{"compound": "amorphous In-Ga-Zn oxide (In:Ga:Zn = 2:1:2)", "system": "O atom (bonded to 2 In and 2 Zn; 2.89 Å from the defect) at an O vacancy holding two H (charge 0; as two H on metals; the missing O was bonded to 3 In and 1 Ga; nearest metals Ga at 1.9 Å, In at 2.3 Å, In at 2.6 Å, In at 2.6 Å and Ga at 3.3 Å)", "method": "DFT-r2SCAN", "remark": "not checked against measurements; a learned potential made the glass; with the core hole its sign may differ", "initial-state O 1s binding-energy shift (relative to its element's mean in the defect-free film) [eV]": 0.17, "initial-state O 1s binding-energy shift (relative to the same atom without the defect) [eV]": 0.02}
{"compound": "Rh", "space_group": "Fm-3m", "system": "free-standing 1.76 nm thick (111) film, 8 atomic layers, with 8 N atoms/nm² adsorbed in an ordered layer on the top face, 300 K, current along [10-1]", "method": "RPBE on rescaled r²SCAN geometries", "remark": "not checked against measurements; functionals differ widely on its moments; for the clean film: the relaxation wasn't fully converged", "ratio to the clean film's ballistic conductance (along the same crystal direction)": 0.871}
{"compound": "the gas-phase ion-pair formation e⁻ + InH2(NHtBu) → InH2⁻ + NHtBu⁺ (rearranged) + e⁻", "method": "r²SCAN-D4//ωB97X-D3(BJ)", "remark": "not checked against measurements", "thermochemical threshold energy at 0 K [eV]": 6.53}
{"compound": "Ru", "space_group": "Fm-3m, #225", "system": "Os on Ru's site at the coherent twin boundary on (111)", "method": "DFT-r2SCAN", "remark": "this method missed its lab check", "change in the fault energy per 1% of sites (estimated for a dilute random solution) [mJ/m²]": -0.1}
{"compound": "oxygen interstitial defect in a-In-Ga-O, In/Ga = 1/5", "system": "at a site where it rests at charge 0 as a peroxide ion, with O bonded to Ga at 1.91 Å, Ga at 2.07 Å, and O bonded to Ga at 1.98 Å, Ga at 2.29 Å", "method": "DD-PBE0", "remark": "a learned potential made the glass; not checked against measurements, and a related check on crystals missed; a single hole may be bound too weakly; one site in one model", "effective correlation energy U [eV]": -0.47}
{"compound": "perovskite SrTiO3 with 1 Zr for Ti in 4 formula units", "system": "(001) film clamped to the lattice of SrMoO3, space group P1, pseudocubic axes a ≤ b, single domain at 0 K and fixed strain", "method": "r²SCAN+rVV10 with PBEsol's Born charges and ε∞", "remark": "this method missed its lab check; for one orientation of the dopants; the cell is polar, so this may be a frozen ferroelectric's response; r2SCAN+rVV10 missed a lab check of how strain shifts anatase's soft mode; omits the quantum motion that keeps real SrTiO3 non-polar", "polarization induced by 1 MV/cm (normal to the film, in the softer sense) [μC/cm²]": 5.06, "energy density stored at 1 MV/cm (normal to the film, in the softer sense) [J/cm³]": 2.72}
{"compound": "gas-phase reaction NiMe2(cod) → NiMe2 + cod", "system": "cod: 1,5-cyclooctadiene", "method": "a collision-limit estimate on r²SCAN-D4//PBE0-D3(BJ)", "remark": "not checked against measurements; a ground state's spin is unsure", "log10 of an upper bound on the high-pressure rate constant in s⁻¹ (200 °C)": -2.1, "log10 of an upper bound on the high-pressure rate constant in s⁻¹ (300 °C)": 1.8, "log10 of an upper bound on the high-pressure rate constant in s⁻¹ (400 °C)": 4.6}
{"compound": "monoclinic ZrO2", "space_group": "P21/c", "system": "Ge on Zr's site next to interstitial F, charge -1, on the O site with 3 Zr at 2.05 to 2.16 Å", "method": "DFT-r2SCAN", "Bader charge of O (one atom 3.0 Å from the defect's centre) [e]": -1.31, "Bader charge of O (one atom 3.1 Å from the defect's centre) [e]": -1.33, "Bader charge of O (one atom 3.2 Å from the defect's centre) [e]": -1.29, "Bader charge of O (one atom 3.3 Å from the defect's centre) [e]": -1.28, "Bader charge of Zr (one atom 3.5 Å from the defect's centre) [e]": 2.70, "Bader charge of O (one atom 3.5 Å from the defect's centre) [e]": -1.28}
{"compound": "the gas-phase dissociation ZnMe(NMe2) → ZnMe + NMe2", "method": "ωB97M-V//ωB97X-D3(BJ)", "remark": "not checked against measurements", "bond dissociation energy at 0 K [eV]": 2.95}
{"compound": "amorphous TiO2 with 4.1 OH per nm²", "system": "reaction O-H* + MoO2Cl2 → O-MoO2Cl* + HCl, 1.46 nm² cell", "method": "HSE06-D3(BJ)//r²SCAN+rVV10", "remark": "not checked against measurements; one patch of a glass that a learned potential made", "reaction energy (from the separated reactants to the adsorbed products) [eV]": -1.30, "reaction energy (from the separated reactants to the separated products) [eV]": -0.85, "desorption energy of the gaseous product [eV]": 0.45}
{"compound": "reaction Ir(acac)3* → Ir(acac)2* + acac* on Ir(111) precovered with 1.2 acac per nm²", "system": "1.61 nm² cell, acac: acetylacetonate", "method": "rev-vdW-DF2", "remark": "this method missed its lab check on clean surfaces' barriers; the barrier may be far too high, as the path may not begin at the reactant's lowest pose; any barrier to entering the layer is left out; DFT didn't follow the whole path", "energy of the transition state relative to the gas-phase reactant [eV]": -0.36}
{"compound": "gas-phase reaction SiMe3(NHSiMe3) + NH3 → SiMe3(NH2) + SiMe3(NH2)", "method": "CCSD(T)//PBE0-D3(BJ)", "remark": "not checked against measurements", "reaction enthalpy at 298 K [kJ/mol]": 18.3}
{"compound": "hydroxylated bixbyite In2O3(111), OH_br density = 3.4 nm⁻² (br = bridging)", "system": "reaction O-H* + HfCl4 → O-HfCl3* + HCl (first ligand exchange), 1.78 nm² cell", "method": "RPBE//r²SCAN+rVV10", "remark": "not checked against measurements; other bonds change too", "reaction energy (from the separated reactants to the separated products) [eV]": 0.35, "reaction energy (from the separated reactants to the adsorbed products, before desorption) [eV]": 0.53, "desorption energy of the gaseous product [eV]": -0.18}
{"compound": "MnP-type NiSi", "space_group": "Pnma", "system": "Ag on Ni's site next to a vacancy of Ni, in the lowest form on its migration path", "method": "RPBE", "remark": "a rival form or path lies close; not checked against measurements", "lowest principal value of the elastic dipole (positive if it expands the crystal) [eV]": 3.0, "middle principal value of the elastic dipole (positive if it expands the crystal) [eV]": 4.1, "highest principal value of the elastic dipole (positive if it expands the crystal) [eV]": 4.4}
{"compound": "Cl (Si site) at the Si-term. CoSi2(111)/Si-term. 3C-SiC(111) coincidence interface", "system": "one solute atom per 1.10 nm², matched at 9:13 surface cells, rotated by 13.9°, SiC strained by 1.5% and 1.5%", "method": "DFT-r2SCAN", "remark": "not checked against measurements; an idealized interface, with no sites tried inside the SiC", "free-surface segregation energy from a substitutional site in bulk CoSi2 (negative if bound) (solute on the CoSi2 fracture surface) [eV]": -3.65}
{"compound": "α-GeSe", "space_group": "Pnma, #62", "system": "point defect Si_Se, with the pure elements as reservoirs", "method": "r²SCAN+rVV10 with HSE06 band edges", "remark": "not checked against measurements", "formation energy with Fermi level in mid gap [eV]": 2.24, "most stable charge with Fermi level in mid gap [e]": -2}
{"compound": "amorphous InGaZnO4 with a low mass density of 5.24 g cm⁻³", "system": "Zn atom (bonded to 4 O at 1.89 to 2.05 Å) (the lower in coupling of 2 such), defect-free, quenched sample 1", "method": "HSE06 on r²SCAN geometries", "remark": "such values missed their lab check; a learned potential made the glass", "quadrupole coupling C_Q of ⁶⁷Zn [MHz]": 18.0}
{"compound": "CH3CH2CH2CH3(a) → CH3CH2CH2CH2(a) + H(a) on Al3Sc(111)-Al/Sc", "method": "r²SCAN+rVV10//rev-vdW-DF2", "remark": "not checked against measurements", "reaction energy (each species adsorbed separately) [eV]": -0.02}
{"compound": "loss of one F atom from adsorbed SiH2F2 to the surface, forming SiH2F* and F*, on Si-terminated CoSi2(111)", "method": "rev-vdW-DF2", "remark": "not checked against measurements", "reaction energy (each species adsorbed separately) [eV]": -0.39}
{"compound": "isolated K⁰–K⁰ atom pair", "system": "lowest electronic state found, relative to the separate atoms", "method": "scalar-relativistic PBE0", "remark": "not checked against measurements", "interaction energy (1.1 Å apart) [eV]": 69.64, "interaction energy (1.2 Å apart) [eV]": 50.58, "interaction energy (1.3 Å apart) [eV]": 36.73, "interaction energy (1.4 Å apart) [eV]": 26.81, "interaction energy (1.5 Å apart) [eV]": 19.53, "interaction energy (1.6 Å apart) [eV]": 14.17}
{"compound": "amorphous indium gallium zinc oxide with an atomic ratio of In:Ga:Zn = 4:1:1", "system": "H atom (of a hydroxyl; nearest O at 0.978 and 1.96 Å; its O has In at 2.13 Å (which has 5 O), In at 2.25 Å (6 O), In at 2.53 Å (6 O)) at interstitial H (charge +1; as a hydroxyl; nearest metals In at 2.4 Å, In at 2.6 Å, In at 2.7 Å, Zn at 2.7 Å and In at 3.1 Å)", "method": "HSE06 on r²SCAN geometries", "remark": "such values missed their lab check, which had only other elements; a learned potential made the glass", "quadrupole coupling C_Q of ²H [MHz]": 0.261, "field-gradient asymmetry η": 0.04}
{"compound": "amorphous SiO2 with one OH group to six Si (modelled as Si36O75H6)", "system": "reaction Si-OH + NH3 → Si-NH2 + H2O of one molecule with one Si-OH bond, mean over 3 typical bonds", "method": "r²SCAN+rVV10", "remark": "barely checked against measurements; the glass is a bond-switching model; probably about 0.2 eV too low, to judge by coupled cluster on molecules", "transition-state energy (relative to the free gas and the empty glass) [eV]": 1.23, "activation barrier (from the molecule's lowest state beside the bond) [eV]": 1.63}
{"compound": "ZrO2 (polar orthorhombic, No. 29) doped with Gd and Nb on 12.5% and 12.5% of the cation sites respectively", "system": "stress-free, one quasi-random Zr24Gd4Nb4O64 cell", "method": "DFT-r2SCAN", "remark": "not checked against measurements; uncertain, as one strain is very soft", "Hill bulk modulus [GPa]": 150, "Hill shear modulus [GPa]": 88}
{"compound": "InAs (F-43m) with B on 3.12% of the In sites (5.6×10²⁰ cm⁻³)", "system": "periodic array of neutral dopants, at the undoped r2SCAN+rVV10 lattice, no spin-orbit coupling", "method": "TASK on r²SCAN geometries", "remark": "not checked against measurements", "number of free carriers per dopant in the host's bands": 0.00}
{"compound": "gaseous SnCl2(NH2)⁺", "system": "singlet, cation of: amidodichlorotin", "method": "ωB97X-D3(BJ)", "Sn-Cl distance (center to ligand) [Å]": 2.221, "Sn-N distance [Å]": 1.911, "Cl-Sn-Cl angle [degrees]": 120, "Cl-Sn-N angle [degrees]": 120}
{"compound": "fluorinated wurtzite-phase ZnO(0001) precovered with 5.6 F atoms/nm² in bridging positions, where 3.7 O atoms/nm² have each been exchanged for 2 more F atoms", "system": "1.08 nm² cell", "method": "r²SCAN+rVV10", "remark": "the polar slab has an unscreened field", "number of broken back bonds in the cell": 0.0}
{"compound": "reaction [Si(OH)4] + C6H5NO2 ⇌ [Si(C6H4NO2)(OH)3] + H2O in aqueous solution", "system": "ligand, in any protonation state: picolinate", "method": "ωB97M-V/SMD//B3LYP-D4 with no outer waters", "remark": "not checked against measurements, and ωB97M-V/SMD's mean absolute error on binding constants is 8.1 log units", "log10 of the equilibrium constant at 25 °C": -3.9, "standard Gibbs energy of reaction at 25 °C [kJ/mol]": 22.0}
{"compound": "aqueous complexation reaction Au(H2O)2⁺ + CH2N5⁻ = Au(CH2N5)(H2O)⁰ + H2O", "system": "ligand, in any protonation state: 5-aminotetrazolate", "method": "r²SCAN-D4/SMD//B3LYP-D4 with 12 explicit outer waters", "remark": "the same calculation in ωB97M-V/SMD missed its lab check; the method's mean absolute error on like measurements is 1.9 log units", "log10 of the binding constant at 25 °C": 13.9}
{"compound": "amorphous indium gallium zinc oxide with an atomic ratio of In:Ga:Zn = 3:1:2", "system": "Zn atom (neighbours O at 1.83, 1.89 and 2.00 Å; H at 1.69 Å; nearest metal Zn at 2.65 Å; 1.69 Å from the defect) at an O vacancy holding two H (charge +1; as two H on metals; the missing O was bonded to 2 In, 1 Ga and 1 Zn; nearest metals In at 2.1 Å, In at 2.1 Å, Ga at 2.3 Å, Zn at 2.8 Å and Ga at 3.3 Å)", "method": "HSE06 on r²SCAN geometries", "remark": "a learned potential made the glass; the isotropic part lacks core polarization; this form is never the stable one in HSE06", "isotropic ⁶⁷Zn hyperfine coupling [MHz]": -68.7, "principal ⁶⁷Zn hyperfine value (smallest in size) [MHz]": -48.1, "principal ⁶⁷Zn hyperfine value (middle in size) [MHz]": -68.6, "principal ⁶⁷Zn hyperfine value (largest in size) [MHz]": -89.2}
{"compound": "HfZrO4", "space_group": "Pc", "system": "Cu on Hf's site, polar orthorhombic phase, Hf and Zr in alternate (001) planes, charge 0, spin 3/2, about C1 symmetry, nucleus: Cu with 6 O at 1.96 to 2.17 Å, part of the defect and with the most spin", "method": "DD-PBE0 on HSE06 geometries", "remark": "a lower, rearranged state exists", "net spin on the atom (in its Voronoi cell) [electrons]": 1.003}
{"compound": "gaseous SiF2⁺", "system": "doublet, cation of: silicon difluoride", "method": "ωB97X-D3(BJ)", "zero-point energy [eV]": 0.146}
{"compound": "gaseous Al(vinyl)3⁺", "system": "doublet, cation of: trivinylaluminium", "method": "ωB97X-D3(BJ)", "Hirshfeld charge on the Al atom [e]": 0.68, "least positive Hirshfeld charge on one vinyl ligand [e]": -0.02, "most positive Hirshfeld charge on one vinyl ligand [e]": 0.17, "Hirshfeld spin population on the Al atom": 0.06, "lowest Hirshfeld spin population on one vinyl ligand": -0.01, "highest Hirshfeld spin population on one vinyl ligand": 0.47}